According to DFT-r2SCAN, V3W3Cr (P-1) has a ρ × λ (worst axis) of 11.3 ×10⁻¹⁶ Ω m².
At the DFT-r2SCAN level, RhCoFe (I4mm) shows a ρ × λ (worst axis) of 12.1 ×10⁻¹⁶ Ω m² and a charge-current spin polarization P_j of 54 %.
At the DFT-r2SCAN level, AlZnPt₂Ca₂ (Ibam) shows a ρ × λ (worst axis) of 50.6 ×10⁻¹⁶ Ω m².
At the DFT-r2SCAN level, MgRh6P4 (P-6m2) shows a ρ × λ (worst axis) of 24.5 ×10⁻¹⁶ Ω m².
According to DFT-r2SCAN, AuCu₄ (C2/m) has a ρ × λ (worst axis) of 10.3 ×10⁻¹⁶ Ω m².
At the DFT-r2SCAN level, ZnAu₄Ca₂Ge₃ (P4̄m2) shows a ρ × λ (worst axis) of 17.9 ×10⁻¹⁶ Ω m².
According to DFT-r2SCAN, NiCo₂MgC (P4/mmm) has a ρ × λ (worst axis) of 128 ×10⁻¹⁶ Ω m².
According to DFT-r2SCAN, Ir₉RuFe₂ (P4/mmm) has a ρ × λ (worst axis) of 16.2 ×10⁻¹⁶ Ω m².
At the DFT-r2SCAN level, Hf3TaB4 (Pm) shows a ρ × λ (worst axis) of 22.3 ×10⁻¹⁶ Ω m².
At the DFT-r2SCAN level, Ti20Si12C (P2/m) shows a ρ × λ (worst axis) of 36.8 ×10⁻¹⁶ Ω m².
At the DFT-r2SCAN level, SnGa₃Pd (P2₁/m) shows a ρ × λ (worst axis) of 19.6 ×10⁻¹⁶ Ω m².
At the DFT-r2SCAN level, Ga₃CdSr (I4̄m2) shows a ρ × λ (worst axis) of 30.5 ×10⁻¹⁶ Ω m².